Relaxed structures from a DFT study of a Ga dangling bond (backed by two As and one O) near the interface of Al2O3 on cation-terminated In0.5Ga0.5As(001)

They can include metastable forms and reference structures, such as a clean host or a free molecule. Learned potentials proposed many of the starting structures, and made any amorphous part.

A reaction's end (Al58As48FGa28H3In28O98), relaxed in r2SCAN:
264
Lattice="11.849 0 0 0 11.7451 0 0.4268 0.5867 31.418" pbc="T T T"
In 6.539 5.635 0.028
In 0.467 0.127 0.063
Ga 9.108 3.146 0.108
O 7.894 10.612 0.132
Ga 2.67 3.319 0.244
In 11.449 6.609 0.279
In 6.149 0.074 0.462
Ga 8.989 9.287 0.85
Ga 2.917 9.185 0.865
As 4.4 4.743 1.519
As 7.668 1.819 1.667
As 10.276 4.717 1.669
As 7.553 7.475 1.75
As 1.698 1.673 1.83
As 1.567 7.473 1.834
As 10.565 10.786 1.889
As 4.443 10.635 2.012
In 0.069 3.221 3.13
In 5.943 3.275 3.085
Ga 9.042 0.369 3.232
Ga 3.129 6.086 3.193
Ga 8.904 6.081 3.249
In 6.019 8.966 3.29
In 0.1 9.12 3.321
Ga 3.027 0.352 3.4
As 1.72 4.633 4.636
As 7.663 10.539 4.629
As 4.487 1.798 4.722
As 10.335 1.836 4.723
As 7.546 4.63 4.699
As 4.361 7.588 4.739
As 10.322 7.573 4.68
As 1.71 10.545 4.797
In 6.063 0.243 6.135
In 0.126 6.124 6.115
Ga 8.984 9.072 6.138
In 11.915 0.304 6.175
Ga 3.066 3.213 6.165
Ga 8.947 3.225 6.189
In 6.003 6.132 6.182
Ga 3.049 9.073 6.234
As 1.701 1.748 7.635
As 7.619 1.721 7.649
As 10.36 4.679 7.611
As 7.616 7.621 7.624
As 4.448 10.549 7.633
As 10.334 10.536 7.623
As 4.413 4.662 7.653
As 1.677 7.586 7.652
Ga 3.066 0.263 9.086
Ga 8.987 0.252 9.106
In 6.018 3.193 9.118
In 11.935 3.202 9.106
Ga 3.05 6.119 9.104
Ga 9.008 6.15 9.067
In 6.013 9.07 9.115
In 11.911 9.057 9.105
As 7.663 4.68 10.538
As 1.677 10.538 10.533
As 4.42 1.717 10.575
As 10.36 1.712 10.58
As 1.677 4.679 10.578
As 4.43 7.56 10.565
As 10.35 7.564 10.599
As 7.623 10.527 10.574
In 6.063 0.287 12.042
Ga 3.026 3.182 12.011
Ga 9.016 3.224 12.025
In 6.093 6.139 12.034
Ga 3.014 9.026 11.96
Ga 8.954 9.024 12.03
In 11.97 0.254 12.061
In 11.956 6.115 12.113
As 4.475 4.63 13.42
As 4.401 10.485 13.355
As 1.64 1.803 13.522
As 7.657 1.796 13.502
As 10.32 10.487 13.456
As 10.379 4.618 13.591
As 1.687 7.641 13.555
As 7.639 7.582 13.59
Ga 3.056 11.97 14.748
Ga 3.164 6.122 14.855
In 5.963 9.125 14.925
Ga 9.011 12 14.891
In 5.954 3.155 14.993
In 11.782 9.004 15.034
Ga 9.051 6.088 15.067
In 11.893 3.197 15.225
As 1.637 10.607 16.219
As 4.524 1.401 16.326
As 1.982 4.598 16.328
As 7.457 10.76 16.309
As 4.472 7.556 16.412
As 7.616 4.556 16.506
As 10.474 1.397 16.555
As 10.373 7.485 16.658
F 10.779 4.445 17.435
Ga 8.767 9.139 17.516
Ga 3.147 2.857 17.629
Ga 2.813 8.943 17.555
Ga 8.755 2.663 17.685
In 6.4 6.47 17.814
In 0.446 5.877 17.932
O 1.428 7.807 18.189
In 0.664 12.068 18.161
In 6.07 0.357 18.301
O 7.402 8.169 18.419
O 1.648 2.152 18.582
O 7.866 1.55 18.908
O 4.391 3.332 18.948
H 9.718 4.033 18.957
O 2.883 10.004 19.048
O 8.732 10.205 19.148
H 9.204 3.808 19.48
O 3.488 6.061 19.511
O 4.33 0.713 19.612
O 0.752 4.732 19.735
Al 0.994 8.453 19.734
O 5.756 10.289 19.681
Al 4.649 4.84 19.786
O 6.158 5.815 19.814
Al 7.232 9.325 19.771
O 11.323 9.32 19.841
Al 1.177 3.041 20.039
O 11.706 11.753 20.028
Al 10.168 10.716 20.144
Al 4.03 10.775 20.12
Al 4.401 2.258 20.578
O 11.889 7.145 20.647
Al 8.046 1.512 20.746
O 11.497 2.567 20.792
O 6.313 2.222 20.894
O 2.312 8.334 20.93
Al 3.19 6.848 20.989
O 9.614 0.569 21.102
O 2.625 2.991 21.065
Al 0.524 5.601 21.235
O 7.216 8.251 21.217
O 4.804 4.043 21.383
Al 6.251 6.733 21.369
O 8.61 3.155 21.466
Al 10.923 8.472 21.46
O 9.538 9.715 21.53
Al 11.465 0.907 21.647
O 3.231 10.65 21.801
Al 10.342 3.345 21.937
Al 6.721 3.721 21.908
O 7.383 11.944 21.904
O 2.191 5.697 21.972
O 4.616 6.973 22.005
O 4.335 1.244 22.181
O 10.986 4.992 22.186
O 1.291 0.973 22.391
Al 3.107 4.114 22.431
O 6.973 5.464 22.375
Al 2.184 9.289 22.433
O 9.852 7.471 22.502
O 0.355 9.158 22.525
Al 6.022 1.107 22.601
Al 8.439 8.632 22.558
Al 9.017 11.485 22.792
Al 2.909 12.132 22.823
O 10.893 11.513 23.063
O 11.053 2.371 23.232
O 6.564 2.718 23.35
Al 10.303 6.081 23.477
O 1.632 3.794 23.598
O 2.894 8.134 23.619
O 4.19 4.784 23.696
O 8.529 10.016 23.746
Al 1.094 2.101 23.798
Al 3.825 6.593 23.805
O 8.867 1.197 23.923
O 7.589 7.721 23.874
Al 11.86 10.311 23.851
Al 7.314 6.01 24.057
O 1.84 10.387 24.076
O 8.992 5.207 24.237
O 6.2 0.48 24.368
O 2.831 1.334 24.358
O 11.778 6.405 24.423
Al 7.367 1.794 24.593
Al 1.206 5.144 24.728
O 5.283 6.82 24.766
Al 10.343 1.686 24.874
Al 2.43 9.015 25.088
Al 8.176 8.964 25.149
O 12.122 1.465 25.222
Al 5.067 4.702 25.247
O 11.046 9.591 25.237
O 6.835 4.81 25.256
O 2.654 5.971 25.253
O 6.361 9.565 25.427
O 9.491 7.594 25.566
Al 8.571 4.155 25.708
Al 11.426 7.807 25.707
O 10.266 3.369 25.768
Al 3.721 1.499 25.885
Al 5.41 8.174 25.919
Al 6.093 11.253 25.851
O 4.653 3.063 25.965
O 7.856 2.536 26.064
O 1.269 8.344 26.205
O 3.746 8.785 26.218
O 9.769 0.512 26.257
O 1.056 4.328 26.304
O 4.592 11.834 26.538
O 8.611 9.719 26.732
Al 10.303 10.528 26.709
Al 0.763 1.069 26.837
O 4.556 5.384 26.919
Al 2.644 5.128 27.022
O 11.169 6.588 27.046
O 2.416 1.515 27.123
Al 11.439 3.682 27.084
Al 9.404 6.666 27.064
O 6.602 7.485 27.094
O 12.115 11.196 27.066
O 6.965 12.07 27.204
O 8.763 5.048 27.257
Al 8.483 1.285 27.357
Al 2.62 8.122 27.595
Al 4.882 3.685 27.736
O 11.568 2.086 27.863
O 1.942 6.477 27.981
Al 5.626 6.346 28.138
Al 7.653 8.842 28.063
O 3.125 3.83 28.21
O 10.846 9.46 28.215
Al 12.133 6.221 28.447
O 4.191 7.585 28.402
Al 5.438 12.129 28.359
O 4.935 2.113 28.469
O 8.838 2.669 28.536
O 6.301 4.625 28.473
O 8.888 7.467 28.482
O 6.086 9.72 28.469
Al 12.229 10.435 28.624
Al 8.045 4.225 28.723
O 11.77 4.51 28.682
O 1.978 9.546 28.689
Al 3.101 1.974 28.76
O 9.254 12.049 28.804
O 3.734 11.919 29.148
Al 10.562 1.434 29.22
Al 5.208 8.577 29.445
Al 10.019 8.483 29.471
O 8.464 9.506 29.543
O 11.457 7.192 29.684
O 11.757 11.792 29.72
O 6.196 7.12 29.758
Al 3.041 10.492 29.767
Al 8.092 11.168 29.788
O 6.541 12.049 29.833
O 1.735 2.147 29.915
Al 0.651 3.55 30.019
O 8.344 4.753 30.438
O 10.903 2.692 30.567
O 4.187 9.393 30.592
H 4.135 3.263 30.688
O 1.5 4.665 31.069
O 10.482 8.819 31.191
O 2.147 10.794 31.25

A reaction's end (Al58As48FGa28H3In28O98), relaxed in r2SCAN:
264
Lattice="11.849 0 0 0 11.7451 0 0.4268 0.5867 31.418" pbc="T T T"
In 6.539 5.632 0.021
In 0.474 0.115 0.062
Ga 9.108 3.136 0.101
O 7.892 10.599 0.131
Ga 2.675 3.311 0.243
In 11.441 6.611 0.275
In 6.148 0.067 0.456
Ga 2.926 9.175 0.863
Ga 8.989 9.281 0.853
As 4.4 4.743 1.518
As 7.666 1.814 1.662
As 10.275 4.714 1.664
As 7.552 7.471 1.75
As 1.698 1.669 1.83
As 1.565 7.471 1.832
As 10.566 10.782 1.89
As 4.443 10.634 2.011
In 0.07 3.224 3.125
In 5.944 3.274 3.081
Ga 9.041 0.37 3.229
Ga 3.126 6.087 3.192
Ga 8.905 6.078 3.247
In 6.021 8.968 3.289
In 0.103 9.119 3.322
Ga 3.027 0.353 3.399
As 1.713 4.639 4.638
As 7.66 10.544 4.63
As 4.484 1.803 4.723
As 10.332 1.843 4.718
As 7.544 4.633 4.697
As 4.358 7.595 4.736
As 10.319 7.575 4.68
As 1.709 10.551 4.798
In 6.06 0.249 6.138
In 0.12 6.131 6.122
Ga 8.983 9.078 6.136
In 11.912 0.315 6.169
Ga 3.063 3.222 6.163
Ga 8.945 3.232 6.189
In 6.001 6.14 6.176
Ga 3.052 9.085 6.234
As 7.616 1.731 7.649
As 1.696 1.76 7.633
As 4.409 4.676 7.648
As 10.348 4.689 7.621
As 7.608 7.633 7.622
As 10.331 10.549 7.618
As 4.445 10.561 7.644
As 1.676 7.602 7.65
Ga 3.059 0.283 9.09
Ga 8.984 0.262 9.103
In 6.015 3.209 9.111
In 11.933 3.214 9.107
Ga 3.052 6.141 9.1
Ga 8.992 6.166 9.074
In 6.015 9.081 9.122
In 11.916 9.081 9.1
As 1.672 10.561 10.545
As 4.415 1.744 10.575
As 10.352 1.724 10.578
As 1.672 4.708 10.568
As 7.629 4.707 10.55
As 4.426 7.578 10.576
As 10.348 7.592 10.584
As 7.626 10.541 10.579
In 6.056 0.302 12.034
Ga 3.039 3.237 11.999
Ga 8.997 3.241 12.006
Ga 8.969 9.044 12.034
Ga 3.013 9.05 11.971
In 11.945 0.261 12.073
In 6.056 6.15 12.079
In 11.954 6.153 12.095
As 4.407 10.504 13.366
As 1.665 1.826 13.484
As 7.638 1.822 13.485
As 10.371 4.645 13.548
As 4.416 4.667 13.491
As 10.324 10.491 13.495
As 7.659 7.594 13.585
As 1.681 7.659 13.559
Ga 3.082 0.277 14.743
Ga 8.995 0.296 14.878
Ga 3.074 6.143 14.95
In 5.986 9.131 14.918
In 5.963 3.19 15
In 11.946 3.227 15.109
Ga 9.042 6.08 15.062
In 11.814 9.002 15.069
As 1.631 10.701 16.206
As 4.495 1.477 16.334
As 7.466 10.78 16.298
As 4.531 7.544 16.421
As 10.402 1.557 16.488
As 7.658 4.531 16.504
As 1.773 4.73 16.492
As 10.391 7.455 16.686
Ga 2.924 9.056 17.417
Ga 8.767 9.136 17.499
Ga 3.071 2.928 17.622
In 6.506 6.432 17.83
Ga 8.857 2.772 17.931
In 0.466 0.47 18.033
O 1.537 8.02 18.15
In 6.079 0.394 18.279
In 0.501 6.211 18.315
O 7.361 8.215 18.37
O 1.623 2.142 18.58
O 7.855 1.499 18.917
O 4.341 3.351 18.934
H 9.654 3.636 18.988
O 2.819 10.044 19.088
O 8.76 10.191 19.121
H 9.206 4.953 19.337
F 9.02 5.876 19.491
O 3.345 6.03 19.518
O 4.335 0.722 19.597
Al 1.366 8.992 19.594
O 5.738 10.28 19.673
O 0.718 4.638 19.765
Al 4.569 4.86 19.781
O 6.051 5.854 19.794
Al 7.233 9.324 19.759
O 11.512 9.352 19.822
O 11.686 11.778 19.961
Al 1.163 2.973 20.068
Al 10.211 10.66 20.124
Al 4.049 10.807 20.146
O 11.866 6.998 20.482
Al 4.394 2.267 20.568
Al 8.039 1.491 20.741
O 11.482 2.517 20.819
O 6.3 2.223 20.887
Al 3.118 6.833 21.004
O 2.309 8.351 20.951
O 9.601 0.508 21.111
O 2.615 2.951 21.081
O 7.216 8.234 21.192
Al 0.491 5.533 21.254
Al 11.033 8.359 21.332
O 4.771 4.039 21.367
Al 6.227 6.731 21.356
O 9.617 9.564 21.412
O 8.598 3.12 21.479
Al 11.451 0.861 21.634
O 3.224 10.642 21.806
Al 6.727 3.709 21.899
O 7.37 11.941 21.911
Al 10.323 3.302 21.95
O 2.152 5.676 22.004
O 4.578 6.941 21.986
O 4.331 1.228 22.168
O 10.989 4.926 22.232
O 1.277 0.939 22.387
Al 3.097 4.09 22.436
O 6.951 5.453 22.355
O 9.931 7.413 22.471
Al 8.523 8.567 22.489
O 0.368 9.076 22.513
Al 2.187 9.269 22.474
Al 6.012 1.104 22.602
Al 9.005 11.502 22.801
Al 2.904 12.13 22.814
O 10.888 11.457 23.032
O 11.038 2.331 23.252
O 6.553 2.711 23.349
Al 10.307 6.046 23.488
O 1.633 3.754 23.608
O 2.909 8.11 23.636
O 4.189 4.757 23.696
O 8.573 9.976 23.667
Al 1.07 2.069 23.795
Al 3.835 6.567 23.8
O 7.633 7.695 23.825
Al 11.832 10.236 23.817
O 8.859 1.179 23.944
Al 7.299 5.996 24.041
O 1.815 10.34 24.075
O 8.979 5.182 24.234
O 6.192 0.472 24.369
O 2.826 1.298 24.358
O 11.783 6.369 24.439
Al 7.354 1.789 24.598
Al 1.212 5.114 24.729
O 5.309 6.814 24.733
Al 10.338 1.678 24.897
Al 8.199 8.944 25.092
Al 2.426 8.987 25.101
O 12.117 1.45 25.233
Al 5.066 4.656 25.242
O 6.828 4.79 25.247
O 11.044 9.557 25.234
O 2.66 5.946 25.254
O 6.376 9.548 25.388
O 9.496 7.565 25.552
Al 8.563 4.144 25.707
Al 11.428 7.772 25.705
O 10.262 3.358 25.781
Al 6.1 11.23 25.845
Al 3.72 1.465 25.883
Al 5.419 8.162 25.894
O 4.656 3.028 25.964
O 7.852 2.523 26.068
O 1.268 8.316 26.217
O 3.752 8.758 26.221
O 9.771 0.497 26.267
O 1.061 4.305 26.309
O 4.595 11.802 26.536
O 8.612 9.7 26.693
Al 10.307 10.505 26.697
Al 0.765 1.046 26.841
O 4.559 5.36 26.907
Al 2.646 5.106 27.021
O 2.419 1.49 27.123
Al 11.444 3.664 27.089
O 11.163 6.566 27.052
Al 9.399 6.65 27.055
O 6.591 7.474 27.083
O 12.118 11.173 27.064
O 6.969 12.049 27.2
O 8.748 5.039 27.255
Al 8.482 1.273 27.363
Al 2.622 8.095 27.601
Al 4.885 3.661 27.736
O 11.573 2.067 27.869
O 1.941 6.451 27.986
Al 7.646 8.836 28.032
Al 5.622 6.331 28.13
O 3.131 3.809 28.209
O 10.837 9.449 28.211
O 4.185 7.558 28.413
O 6.07 9.712 28.44
Al 5.437 12.097 28.352
O 4.939 2.087 28.466
O 8.829 2.659 28.539
O 6.294 4.611 28.477
Al 12.13 6.204 28.45
O 8.88 7.461 28.466
Al 12.227 10.414 28.622
Al 8.039 4.215 28.722
O 11.769 4.493 28.687
O 1.975 9.522 28.693
Al 3.105 1.951 28.758
O 9.254 12.042 28.814
O 3.732 11.898 29.145
Al 10.57 1.413 29.225
Al 5.21 8.565 29.434
Al 10.005 8.472 29.461
O 8.449 9.498 29.521
O 6.205 7.114 29.748
O 11.449 7.181 29.681
O 11.762 11.771 29.721
Al 3.039 10.472 29.766
Al 8.092 11.157 29.789
O 6.537 12.025 29.831
O 1.74 2.129 29.917
Al 0.655 3.534 30.021
O 8.344 4.747 30.436
O 10.907 2.676 30.57
O 4.195 9.38 30.59
H 4.144 3.253 30.692
O 1.504 4.65 31.069
O 10.47 8.813 31.181
O 2.151 10.78 31.251

A reaction's end (Al58As48FGa28H3In28O98), relaxed in r2SCAN:
264
Lattice="11.849 0 0 0 11.7451 0 0.4268 0.5867 31.418" pbc="T T T"
In 6.54 5.63 0.022
In 0.473 0.116 0.06
Ga 9.11 3.137 0.103
O 7.891 10.599 0.131
Ga 2.674 3.311 0.243
In 11.443 6.609 0.274
In 6.147 0.067 0.456
Ga 2.925 9.177 0.863
Ga 8.988 9.28 0.852
As 4.398 4.744 1.519
As 7.665 1.814 1.662
As 10.274 4.715 1.665
As 1.695 1.669 1.829
As 1.564 7.472 1.832
As 7.55 7.471 1.75
As 10.564 10.782 1.889
As 4.442 10.636 2.011
In 0.068 3.224 3.125
In 5.941 3.273 3.081
Ga 9.039 0.37 3.229
Ga 3.124 6.087 3.192
Ga 8.902 6.079 3.248
In 6.019 8.968 3.288
In 0.1 9.119 3.321
Ga 3.024 0.354 3.399
As 1.71 4.64 4.638
As 7.656 10.545 4.63
As 4.481 1.803 4.723
As 10.329 1.844 4.718
As 7.54 4.633 4.698
As 4.354 7.596 4.736
As 10.316 7.576 4.68
As 1.706 10.551 4.797
In 6.056 0.249 6.138
In 0.116 6.13 6.122
Ga 8.979 9.078 6.136
In 11.908 0.315 6.168
Ga 3.059 3.223 6.163
Ga 8.942 3.232 6.188
In 5.996 6.14 6.175
Ga 3.047 9.085 6.233
As 7.611 1.732 7.649
As 1.69 1.76 7.633
As 4.403 4.677 7.649
As 10.343 4.689 7.621
As 1.671 7.602 7.65
As 7.603 7.633 7.621
As 10.326 10.55 7.618
As 4.44 10.561 7.643
Ga 3.054 0.282 9.089
Ga 8.979 0.263 9.103
In 6.011 3.21 9.11
In 11.927 3.213 9.107
Ga 3.045 6.14 9.101
Ga 8.985 6.165 9.073
In 6.009 9.081 9.122
In 11.91 9.081 9.098
As 1.664 10.561 10.545
As 4.409 1.745 10.571
As 10.346 1.724 10.58
As 1.664 4.708 10.569
As 7.624 4.707 10.552
As 4.419 7.579 10.576
As 10.34 7.592 10.581
As 7.618 10.543 10.578
In 6.048 0.307 12.032
Ga 3.031 3.234 11.996
Ga 8.992 3.241 12.008
Ga 3.005 9.05 11.97
Ga 8.961 9.044 12.03
In 11.939 0.26 12.074
In 6.047 6.151 12.078
In 11.941 6.152 12.095
As 4.396 10.51 13.361
As 1.659 1.825 13.484
As 7.633 1.822 13.487
As 4.408 4.664 13.487
As 10.316 10.487 13.494
As 10.361 4.646 13.553
As 7.651 7.597 13.583
As 1.668 7.659 13.557
Ga 3.074 0.277 14.749
Ga 8.99 0.291 14.876
Ga 3.051 6.131 14.94
In 5.984 9.146 14.907
In 5.957 3.193 14.998
In 11.944 3.229 15.109
Ga 9.029 6.083 15.064
In 11.804 9.003 15.075
As 1.614 10.707 16.212
As 4.497 1.477 16.334
As 7.46 10.784 16.306
As 4.5 7.567 16.388
As 10.404 1.552 16.476
As 7.624 4.565 16.511
As 1.766 4.727 16.497
As 10.377 7.453 16.689
Ga 2.892 9.049 17.417
Ga 8.758 9.136 17.501
Ga 3.08 2.931 17.626
In 6.422 6.463 17.814
Ga 8.82 2.777 17.86
In 0.461 0.481 18.045
O 1.523 7.993 18.154
In 6.081 0.408 18.29
In 0.456 6.184 18.319
O 7.364 8.201 18.385
O 1.637 2.139 18.582
O 7.871 1.531 18.915
O 4.354 3.346 18.938
F 9.803 3.833 18.936
O 2.81 10.027 19.09
O 8.758 10.188 19.126
O 3.404 6.044 19.512
O 4.333 0.716 19.595
Al 1.357 8.969 19.597
H 9.104 5.777 19.717
O 5.734 10.275 19.673
O 0.794 4.652 19.778
Al 4.602 4.85 19.788
O 6.091 5.843 19.797
H 8.954 6.496 19.846
Al 7.23 9.325 19.765
O 11.506 9.343 19.826
O 11.693 11.767 19.966
Al 1.184 2.975 20.069
Al 10.213 10.659 20.129
Al 4.042 10.8 20.142
O 11.85 6.989 20.486
Al 4.4 2.259 20.576
Al 8.052 1.497 20.742
O 11.515 2.508 20.821
O 6.305 2.211 20.888
Al 3.14 6.83 20.999
O 2.304 8.335 20.953
O 9.61 0.509 21.109
O 2.634 2.939 21.09
O 7.224 8.232 21.195
Al 0.511 5.534 21.259
Al 11.033 8.359 21.342
O 4.789 4.035 21.373
Al 6.237 6.727 21.363
O 9.618 9.564 21.419
O 8.594 3.109 21.502
Al 11.46 0.863 21.638
O 3.222 10.632 21.802
Al 10.332 3.304 21.91
Al 6.748 3.699 21.903
O 7.38 11.934 21.907
O 2.175 5.679 22.006
O 4.592 6.946 21.992
O 4.34 1.208 22.169
O 11.001 4.925 22.225
O 1.284 0.929 22.392
Al 3.109 4.087 22.438
O 6.965 5.449 22.358
O 9.929 7.41 22.476
Al 8.524 8.57 22.499
O 0.371 9.072 22.518
Al 2.189 9.262 22.473
Al 6.021 1.096 22.601
Al 9.011 11.501 22.802
Al 2.909 12.119 22.82
O 10.891 11.455 23.033
O 11.038 2.331 23.236
O 6.551 2.704 23.352
Al 10.316 6.037 23.482
O 1.638 3.757 23.604
O 2.913 8.109 23.638
O 4.196 4.756 23.698
O 8.575 9.977 23.674
Al 1.072 2.071 23.787
Al 3.836 6.565 23.8
O 7.631 7.696 23.83
Al 11.838 10.238 23.819
O 8.862 1.176 23.945
Al 7.312 5.994 24.043
O 1.822 10.341 24.075
O 8.987 5.185 24.238
O 6.2 0.465 24.37
O 2.833 1.301 24.357
O 11.787 6.368 24.437
Al 7.357 1.786 24.6
Al 1.215 5.113 24.729
O 5.307 6.81 24.741
Al 10.342 1.682 24.886
Al 8.199 8.945 25.099
Al 2.43 8.987 25.102
O 12.12 1.454 25.227
Al 5.073 4.664 25.245
O 6.835 4.792 25.249
O 11.047 9.559 25.235
O 2.663 5.944 25.255
O 6.377 9.546 25.393
O 9.496 7.57 25.558
Al 8.568 4.144 25.708
Al 11.429 7.773 25.705
O 10.266 3.358 25.778
Al 6.103 11.229 25.847
Al 3.724 1.47 25.882
Al 5.421 8.16 25.897
O 4.66 3.033 25.966
O 7.856 2.524 26.069
O 1.271 8.316 26.217
O 3.754 8.76 26.224
O 9.776 0.499 26.266
O 1.063 4.305 26.31
O 4.598 11.807 26.537
O 8.614 9.704 26.697
Al 10.309 10.508 26.696
Al 0.766 1.05 26.836
O 4.562 5.362 26.912
Al 2.649 5.107 27.021
O 2.421 1.492 27.121
Al 11.445 3.666 27.088
O 11.165 6.566 27.051
Al 9.401 6.651 27.057
O 6.594 7.474 27.087
O 12.122 11.176 27.062
O 6.971 12.051 27.202
O 8.754 5.038 27.257
Al 8.486 1.272 27.36
Al 2.624 8.096 27.602
Al 4.887 3.663 27.737
O 11.576 2.069 27.868
O 1.943 6.452 27.986
Al 7.65 8.837 28.035
Al 5.624 6.332 28.133
O 3.132 3.81 28.21
O 10.841 9.451 28.211
Al 12.132 6.205 28.449
O 4.188 7.56 28.415
O 6.074 9.712 28.445
Al 5.438 12.101 28.352
O 4.94 2.09 28.469
O 8.837 2.659 28.538
O 6.298 4.611 28.479
O 8.883 7.462 28.469
Al 12.229 10.417 28.62
Al 8.043 4.214 28.722
O 11.77 4.494 28.687
O 1.977 9.524 28.693
Al 3.106 1.953 28.756
O 9.255 12.043 28.813
O 3.733 11.9 29.145
Al 10.57 1.417 29.222
Al 5.212 8.566 29.437
Al 10.009 8.474 29.461
O 8.453 9.499 29.523
O 11.452 7.183 29.681
O 11.763 11.774 29.72
O 6.205 7.114 29.751
Al 3.041 10.474 29.766
Al 8.092 11.158 29.787
O 6.537 12.028 29.831
O 1.742 2.132 29.918
Al 0.656 3.535 30.02
O 8.346 4.746 30.437
O 10.908 2.677 30.571
O 4.196 9.382 30.591
H 4.145 3.255 30.694
O 1.503 4.652 31.069
O 10.471 8.812 31.183
O 2.151 10.782 31.251
